Formula; Space group; Case; Functional; Remark; Most positive thermodynamically stable charge state [e]; Lowest stable net charge [e]
3C-SiC; F-43m; I on C's site; DD-RSH-CAM; a further charge may be stable; 3; 0.00
ferroelectric LN; No. 161; As_O; DD-RSH-CAM; "a further charge may be stable; this method missed its lab check"; 3; -1